DFT results

r²SCAN run on TaNbCo3Al3 in P4mm, +2% biaxial strain in the (001) plane, other dimensions held finished: avg. NN distance rNN = 2.514 Å, minimum first-shell coordination distance d_min of Ta = 2.431 Å, longest Ta–neighbour distance in the first coordination sphere = 2.431 Å
r²SCAN run on tetragonal MgBeGe₂P₄ in I4̄, at the lattice parameters of BeCdGe₂P₄ finished: avg. NN distance rNN = 2.290 Å, Mg-site bond length averaged over the 4 nearest neighbours = 2.480 Å
HSE06 run on SrCrO2 in P4/mmm, +2% biaxial strain in the (100) plane, other dimensions held finished: avg. NN distance rNN = 2.171 Å, minimum first-shell coordination distance d_min of Cr = 1.997 Å, longest Cr–neighbour distance in the first coordination sphere = 2.037 Å
rVV10 run on triclinic Ta₂O₅ in P1̄, at the lattice parameters of V₂O₅ finished: avg. NN distance rNN = 1.818 Å, first-shell ⟨d⟩ at the Ta site = 1.882 Å
r²SCAN run on orthorhombic Al₂Zn₃Y in Cmmm, at the lattice parameters of YCu₃Al₂ finished: avg. NN distance rNN = 2.590 Å, first-shell ⟨d⟩ at the Zn site = 2.694 Å
GGA-PBEsol run on hexagonal Gd2O3 in P-3m1, +1.5% biaxial strain in the (10-10) plane, other dimensions held finished: avg. NN distance rNN = 2.314 Å, minimum first-shell coordination distance d_min of O = 2.245 Å, longest O–neighbour distance in the first coordination sphere = 2.624 Å
r²SCAN run on hexagonal Ti₃Nb₂N₅ in P6̄m2, at the lattice parameters of Nb₂Mo₃N₅ finished: avg. NN distance rNN = 2.192 Å, Ti-site bond length averaged over the 6 nearest neighbours = 2.187 Å
r²SCAN run on Mo2GaC MAX phase in P63/mmc, +1.5% uniaxial strain along [11-20], other dimensions held finished: avg. NN distance rNN = 2.275 Å, minimum first-shell coordination distance d_min of Ga = 2.761 Å, longest Ga–neighbour distance in the first coordination sphere = 3.109 Å
GGA-PBEsol run on orthorhombic Co₆WTa in Pmm2, (001) biaxial strain, ε∥ = +2%, ε⊥ = 0 finished: avg. NN distance rNN = 2.502 Å, minimum first-shell coordination distance d_min of W = 2.542 Å, longest W–neighbour distance in the first coordination sphere = 2.596 Å
r²SCAN run on monoclinic TiCaF₅ in C2/m, at the lattice parameters of CaCrF₅ finished: avg. NN distance rNN = 1.967 Å, Ti-site bond length averaged over the 6 nearest neighbours = 1.934 Å
r²SCAN run on cubic HgIr₇ in Fm3̄m, (111) biaxial strain, ε∥ = -1.5%, ε⊥ = 0 finished: avg. NN distance rNN = 2.723 Å, minimum first-shell coordination distance d_min of Hg = 2.723 Å, longest Hg–neighbour distance in the first coordination sphere = 2.751 Å
r²SCAN run on rhombohedral Al₃Ga₄NAs₆ in R3m, at the lattice parameters of Ga₄Al₃NP₆ finished: avg. NN distance rNN = 2.266 Å, As-site bond length averaged over the 4 nearest neighbours = 2.340 Å
HSE06 run on orthorhombic LiCN in Pnma, under +1.2% shear between [001] and [010] finished: avg. NN distance rNN = 1.463 Å, minimum first-shell coordination distance d_min of Li = 2.052 Å, longest Li–neighbour distance in the first coordination sphere = 2.152 Å
GGA-PBEsol run on rhombohedral Al₃Ga₂In₂As₇ in R3m, at the lattice parameters of In₂Ga₂Al₃P₇ finished: avg. NN distance rNN = 2.387 Å, As-site bond length averaged over the 4 nearest neighbours = 2.418 Å
r²SCAN run on karrooite (MgTi2O5) in Cmcm, +1.6% biaxial strain in the (010) plane, other dimensions held finished: avg. NN distance rNN = 1.905 Å, minimum first-shell coordination distance d_min of O = 1.815 Å, longest O–neighbour distance in the first coordination sphere = 2.221 Å
r²SCAN run on Hf2PdNi3Al2 in P3m1, -1.5% uniaxial strain along [11-20], other dimensions held finished: avg. NN distance rNN = 2.485 Å, minimum first-shell coordination distance d_min of Al = 2.414 Å, longest Al–neighbour distance in the first coordination sphere = 2.519 Å
r²SCAN run on Ta2GaC MAX phase in P63/mmc, +2% biaxial strain in the (0001) plane, other dimensions held finished: avg. NN distance rNN = 2.360 Å, minimum first-shell coordination distance d_min of C = 2.199 Å, longest C–neighbour distance in the first coordination sphere = 2.199 Å
HSE06 run on SnCd3STe3 in P3m1, +1.6% biaxial strain in the (11-20) plane, other dimensions held finished: avg. NN distance rNN = 2.791 Å, minimum first-shell coordination distance d_min of S = 2.567 Å, longest S–neighbour distance in the first coordination sphere = 2.768 Å
r²SCAN run on tetragonal Zn₄FeSc₂Ge₂ in I4/mmm, at the lattice parameters of Sc₂FeAl₄Ge₂ finished: avg. NN distance rNN = 2.564 Å, Zn-site bond length averaged over the 11 nearest neighbours = 2.755 Å
r²SCAN run on Y3PtLi2 in P-3m1, on the lattice of Y3PtZn2 (remark: doubtful) finished: avg. NN distance rNN = 3.002 Å
GGA-PBEsol run on tetragonal CdFeHf₂ in P4/mmm (remark: doubtful) finished: avg. NN distance rNN = 2.758 Å, a-axis length = 3.047 Å, unit-cell parameter c = 7.622 Å, Cd-site bond length averaged over the 12 nearest neighbours = 3.091 Å
GGA-PBEsol run on tetragonal Rh₂USi₂ in I4/mmm, (110) biaxial strain, ε∥ = +3.6%, ε⊥ = 0 finished: avg. NN distance rNN = 2.557 Å, minimum first-shell coordination distance d_min of Si = 2.431 Å, longest Si–neighbour distance in the first coordination sphere = 2.474 Å
r2SCAN+rVV10 run on monoclinic SnHf₂Se₆ in C2/m, under +5.4% shear between [010] and [100] finished: avg. NN distance rNN = 2.645 Å, minimum first-shell coordination distance d_min of Hf = 2.635 Å, longest Hf–neighbour distance in the first coordination sphere = 2.735 Å
r²SCAN run on tetragonal GaNaTe₂ in P4̄m2, at the lattice parameters of AgGaTe₂ finished: avg. NN distance rNN = 2.662 Å, Na-site bond length averaged over the 4 nearest neighbours = 2.829 Å